| Crystal | Space group | System | Functional | Remark | Result |
|---|---|---|---|---|---|
| SbSiTe3 | R-3, No. 148 | (10-14) slab, terminated by Te over Te, Sb and Si, from the bulk band edges | r2SCAN+rVV10 | - | EA 4.11 eV |
| monoclinic WO2 | P21/c, No. 14 | (011) slab, terminated by O over O and W4O4 | r2SCAN+U | - | energy of occupied surface states above the valence band maximum 0.25 eV; azimuthally averaged tensile surface stress -2.5 N/m |
| NpP | Fm-3m, No. 225 | (111) slab, terminated by half a plane of P over Np | r²SCAN | - | site-projected magnetic moment of the outermost Np atoms 3.46 Bohr magnetons |
| Cd2MgSe2S | Cmc21, No. 36 | sulfur-on-selenium antisite (S_Se), optimal growth conditions for forming the defect | r2SCAN+rVV10 with HSE06 band edges | - | formation energy with the Fermi level at midgap 0.00 eV |
| BaTe2 | I4/mcm, No. 140 | nitrogen-on-tellurium substitution (N_Te), optimal growth conditions for forming the defect | r2SCAN+rVV10 with HSE06 band edges | - | formation energy at the VBM for charge state 0 4.42 eV; formation energy at the VBM for charge state -1 4.66 eV |
| Ca6GaN5 | P63/mcm | Mg on Ga's site | r2SCAN with HSE06 band edges | further charges may be stable | zero-phonon line for electron capture in charge state 0 1.00 eV; reorganisation energy λ for electron capture by a centre of charge 0 0.50 eV; mean phonon energy ħω for electron capture at q = 0 54 meV; lower bound on the electron–phonon coupling strength (Huang–Rhys S) for electron capture at defect charge 0 9.1; classical activation energy for non-radiative electron capture by a centre of charge 0 0.13 eV; Eem (radiative e⁻ capture, initial charge 0) 0.51 eV |
| VPt0.75Al2.25 | I4/mmm, No. 139 | random solid solution | r²SCAN | - | mean absolute spin magnetic moment within V atomic spheres 1.44 Bohr magnetons |
| SmFe3B4O12 | R32, No. 155 | (10-11) slab, terminated by O over O and B, from the bulk band edges | HSE | 4f levels left out | EA 4.13 eV |